DFT results

[r2SCAN] low-density a-InGaZnO4 (ρ = 5.53 g/cm³), O atom (bonded to 1 In and 3 Zn; 2.73 Å from the defect) at an O vacancy holding one H (charge +1; as H on metal; the missing O was bonded to 1 In, 1 Ga and 1 Zn; nearest metals Zn at 1.9 Å, In at 2.1 Å, Ga at 2.7 Å, Zn at 3.4 Å and Zn at 3.4 Å) (remark: not checked against measurements; a learned potential made the glass; includes a lasting rearrangement of the glass; without the cell's charged background, about 0.2 eV higher per unit of positive charge; with the core hole its sign may differ): initial-state O 1s core-level binding energy shift relative to the O average in the defect-free film = 0.02 eV, initial-state O 1s core-level shift (CLS) from the same atom's binding energy in the pristine structure = 0.07 eV
[r2SCAN] amorphous-phase In2O3, O atom (bonded to 4 In; to 3 In without the defect; 3.78 Å from the defect) at an O vacancy holding two H (charge 0; as two H on metals; the missing O was bonded to 4 In; nearest metals In at 1.8 Å, In at 2.4 Å, In at 2.5 Å, In at 3.1 Å and In at 3.7 Å) (remark: not checked against measurements; a learned potential made the glass; with the core hole its sign may differ): initial-state O 1s core-level binding energy shift relative to the O average in the defect-free film = -0.08 eV, initial-state O 1s core-level shift (CLS) from the same atom's binding energy in the pristine structure = 0.23 eV
[r2SCAN] amorphous indium-gallium oxide (1:2 In:Ga), O atom (bonded to 3 Ga; 2.59 Å from the defect) at interstitial H (charge -1; as H on metal; nearest metals In at 1.8 Å, Ga at 2.1 Å, Ga at 3.1 Å, Ga at 3.4 Å and Ga at 3.7 Å) (remark: not checked against measurements; a learned potential made the glass; usually not the lowest form at this charge; without the cell's charged background, about 0.2 eV higher per unit of positive charge; with the core hole its sign may differ): initial-state O 1s core-level binding energy shift relative to the O average in the defect-free film = 0.68 eV, initial-state O 1s core-level shift (CLS) from the same atom's binding energy in the pristine structure = -0.19 eV
[r2SCAN] amorphous indium-gallium oxide (3:1 In:Ga), O atom (bonded to 4 In; 3.82 Å from the defect) at an O vacancy holding two H (charge +2; as one H on metal and a hydroxyl; the missing O was bonded to 1 In and 2 Ga; nearest metals Ga at 1.7 Å, Ga at 2.2 Å, In at 2.4 Å, In at 3.2 Å and Ga at 3.4 Å) (remark: not checked against measurements; a learned potential made the glass; includes a lasting rearrangement of the glass; without the cell's charged background, about 0.2 eV higher per unit of positive charge; with the core hole its sign may differ): initial-state O 1s core-level binding energy shift relative to the O average in the defect-free film = -0.22 eV, initial-state O 1s core-level shift (CLS) from the same atom's binding energy in the pristine structure = 0.01 eV
[r2SCAN] amorphous In-Ga-Zn oxide (In:Ga:Zn = 2:1:2), O atom (bonded to 1 Ga and 3 Zn; 2.99 Å from the defect) at an O vacancy holding one H (charge -1; as H on metal; the missing O was bonded to 1 In, 1 Ga and 2 Zn; nearest metals Ga at 1.5 Å, In at 1.9 Å, Zn at 2.2 Å, In at 3.0 Å and In at 3.6 Å) (remark: not checked against measurements; a learned potential made the glass; metals trap two of the electrons, and in HSE06 such forms are almost never as stable as charge +1; without the cell's charged background, about 0.2 eV higher per unit of positive charge; with the core hole its sign may differ): initial-state O 1s core-level binding energy shift relative to the O average in the defect-free film = -0.63 eV, initial-state O 1s core-level shift (CLS) from the same atom's binding energy in the pristine structure = -0.19 eV
[r2SCAN] a-In–Ga–Zn–O with cation ratio In:Ga:Zn = 3:1:2, O atom (bonded to 1 In and 3 Zn; 3.95 Å from the defect) at an O vacancy (charge 0; the missing O was bonded to 1 In, 1 Ga and 2 Zn; nearest metals Ga at 1.8 Å, Zn at 1.9 Å, Zn at 2.4 Å, In at 2.5 Å and In at 3.4 Å) (remark: not checked against measurements; a learned potential made the glass; with the core hole its sign may differ): initial-state O 1s core-level binding energy shift relative to the O average in the defect-free film = 0.47 eV, initial-state O 1s core-level shift (CLS) from the same atom's binding energy in the pristine structure = 0.15 eV
[r2SCAN] a-In–Ga–Zn–O with cation ratio In:Ga:Zn = 1:3:6, O atom (bonded to 1 In, 1 Ga and 2 Zn; 3.90 Å from the defect) at interstitial H (charge -1; as a hydroxyl; nearest metals Zn at 2.4 Å, Ga at 2.4 Å, Zn at 2.6 Å, Ga at 2.9 Å and Zn at 3.2 Å) (remark: not checked against measurements; a learned potential made the glass; it may ionize in a larger cell; metals trap two of the electrons, and in HSE06 such forms are almost never as stable as charge +1; without the cell's charged background, about 0.2 eV higher per unit of positive charge; with the core hole its sign may differ): initial-state O 1s core-level binding energy shift relative to the O average in the defect-free film = -0.11 eV, initial-state O 1s core-level shift (CLS) from the same atom's binding energy in the pristine structure = -0.09 eV
[r2SCAN] amorphous indium-gallium oxide (1:5 In:Ga), O atom (bonded to 3 Ga; 2.86 Å from the defect) at an O vacancy holding one H (charge +1; as H on metal; the missing O was bonded to 1 In and 3 Ga; nearest metals Ga at 2.0 Å, In at 2.3 Å, Ga at 2.4 Å, Ga at 2.9 Å and In at 3.6 Å) (remark: not checked against measurements; a learned potential made the glass; without the cell's charged background, about 0.2 eV higher per unit of positive charge; with the core hole its sign may differ): initial-state O 1s core-level binding energy shift relative to the O average in the defect-free film = 0.42 eV, initial-state O 1s core-level shift (CLS) from the same atom's binding energy in the pristine structure = 0.32 eV
[r2SCAN] amorphous In-Ga-Zn oxide (In:Ga:Zn = 4:1:1), O atom (bonded to 4 In; 2.76 Å from the defect) at an O vacancy holding two H (charge 0; as two H on metals; the missing O was bonded to 4 In; nearest metals In at 2.2 Å, In at 2.2 Å, In at 2.2 Å, In at 2.3 Å and In at 3.7 Å) (remark: not checked against measurements; a learned potential made the glass; includes a lasting rearrangement of the glass; with the core hole its sign may differ): initial-state O 1s core-level binding energy shift relative to the O average in the defect-free film = -0.29 eV, initial-state O 1s core-level shift (CLS) from the same atom's binding energy in the pristine structure = 0.17 eV
[r2SCAN] a-In–Ga–Zn–O with cation ratio In:Ga:Zn = 1:1:2, O atom (bonded to 2 In and 1 Zn; 3.49 Å from the defect) at an O vacancy holding one H (charge -1; as H on metal; the missing O was bonded to 1 In, 1 Ga and 2 Zn; nearest metals In at 1.7 Å, In at 2.1 Å, Zn at 2.2 Å, Ga at 2.7 Å and Zn at 3.2 Å) (remark: not checked against measurements; a learned potential made the glass; metals trap two of the electrons, and in HSE06 such forms are almost never as stable as charge +1; includes a lasting rearrangement of the glass; without the cell's charged background, about 0.2 eV higher per unit of positive charge; with the core hole its sign may differ): initial-state O 1s core-level binding energy shift relative to the O average in the defect-free film = -0.17 eV, initial-state O 1s core-level shift (CLS) from the same atom's binding energy in the pristine structure = -0.23 eV
[r2SCAN] a-In–Ga–Zn–O with cation ratio In:Ga:Zn = 3:2:1, O atom (bonded to 2 In, 1 Ga and 1 Zn; 2.60 Å from the defect) at an O vacancy (charge +2; the missing O was bonded to 2 In and 2 Ga; nearest metals In at 2.2 Å, Ga at 2.2 Å, Ga at 2.3 Å, In at 2.4 Å and In at 3.0 Å) (remark: not checked against measurements; a learned potential made the glass; includes a lasting rearrangement of the glass; without the cell's charged background, about 0.2 eV higher per unit of positive charge; with the core hole its sign may differ): initial-state O 1s core-level binding energy shift relative to the O average in the defect-free film = 0.03 eV, initial-state O 1s core-level shift (CLS) from the same atom's binding energy in the pristine structure = -0.23 eV
[r2SCAN] amorphous-phase Ga2O3, O atom (bonded to 3 Ga; 3.15 Å from the defect) at an O vacancy (charge +2; the missing O was bonded to 3 Ga; nearest metals Ga at 2.6 Å, Ga at 2.8 Å, Ga at 2.8 Å, Ga at 3.0 Å and Ga at 3.2 Å) (remark: not checked against measurements; a learned potential made the glass; without the cell's charged background, about 0.2 eV higher per unit of positive charge; with the core hole its sign may differ): initial-state O 1s core-level binding energy shift relative to the O average in the defect-free film = 0.51 eV, initial-state O 1s core-level shift (CLS) from the same atom's binding energy in the pristine structure = -0.10 eV
[r2SCAN] a-In–Ga–Zn–O with cation ratio In:Ga:Zn = 1:3:2, O atom (bonded to 1 In, 1 Ga and 1 Zn; 2.98 Å from the defect) at an O vacancy (charge +2; the missing O was bonded to 3 Ga; nearest metals Ga at 2.3 Å, Ga at 2.6 Å, Ga at 2.8 Å, Ga at 2.8 Å and Zn at 2.9 Å) (remark: not checked against measurements; a learned potential made the glass; without the cell's charged background, about 0.2 eV higher per unit of positive charge; with the core hole its sign may differ): initial-state O 1s core-level binding energy shift relative to the O average in the defect-free film = 0.12 eV, initial-state O 1s core-level shift (CLS) from the same atom's binding energy in the pristine structure = 0.23 eV
[r2SCAN] a-In–Ga–Zn–O with cation ratio In:Ga:Zn = 2:1:1, O atom (neighbours Ga at 1.92 Å (which has 5 O), In at 2.02 Å (5 O), In at 2.03 Å (6 O); 3.75 Å from the defect) at an O vacancy (charge 0; the missing O was bonded to 2 In, 1 Ga and 1 Zn; nearest metals Zn at 1.4 Å, In at 2.3 Å, In at 2.4 Å, Ga at 2.4 Å and Zn at 3.5 Å) (remark: not checked against measurements; a learned potential made the glass; it may ionize in a larger cell; with the core hole its sign may differ): initial-state O 1s core-level binding energy shift relative to the O average in the defect-free film = -0.55 eV, initial-state O 1s core-level shift (CLS) from the same atom's binding energy in the pristine structure = -0.55 eV
[r2SCAN] a-In–Ga–Zn–O with cation ratio In:Ga:Zn = 1:1:4, O atom (bonded to 1 Ga and 3 Zn; to 1 Ga and 2 Zn without the defect; 3.45 Å from the defect) at interstitial H (charge -1; as a hydroxyl; nearest metals In at 2.4 Å, Zn at 2.5 Å, In at 2.6 Å, Zn at 2.6 Å and Ga at 3.5 Å) (remark: not checked against measurements; a learned potential made the glass; it may ionize in a larger cell; metals trap two of the electrons, and in HSE06 such forms are almost never as stable as charge +1; without the cell's charged background, about 0.2 eV higher per unit of positive charge; with the core hole its sign may differ): initial-state O 1s core-level binding energy shift relative to the O average in the defect-free film = -0.11 eV, initial-state O 1s core-level shift (CLS) from the same atom's binding energy in the pristine structure = 0.00 eV
[r2SCAN] a-In–Ga–Zn–O with cation ratio In:Ga:Zn = 4:2:3, O atom (bonded to 2 In and 2 Zn; 3.03 Å from the defect) at an O vacancy holding one H (charge +1; as H on metal; the missing O was bonded to 1 In, 1 Ga and 2 Zn; nearest metals Zn at 1.9 Å, Zn at 2.0 Å, Ga at 2.9 Å, Ga at 3.0 Å and In at 3.7 Å) (remark: not checked against measurements; a learned potential made the glass; includes a lasting rearrangement of the glass; without the cell's charged background, about 0.2 eV higher per unit of positive charge; with the core hole its sign may differ): initial-state O 1s core-level binding energy shift relative to the O average in the defect-free film = 0.16 eV, initial-state O 1s core-level shift (CLS) from the same atom's binding energy in the pristine structure = -0.03 eV
[r2SCAN] amorphous In-Ga-Zn oxide (In:Ga:Zn = 3:1:1), O atom (bonded to 3 In and 1 Zn; 3.68 Å from the defect) at an O vacancy (charge +2; the missing O was bonded to 2 In and 2 Zn; nearest metals Zn at 2.2 Å, In at 2.4 Å, In at 2.5 Å, Zn at 2.7 Å and Ga at 3.4 Å) (remark: not checked against measurements; a learned potential made the glass; without the cell's charged background, about 0.2 eV higher per unit of positive charge; with the core hole its sign may differ): initial-state O 1s core-level binding energy shift relative to the O average in the defect-free film = 0.65 eV, initial-state O 1s core-level shift (CLS) from the same atom's binding energy in the pristine structure = 0.18 eV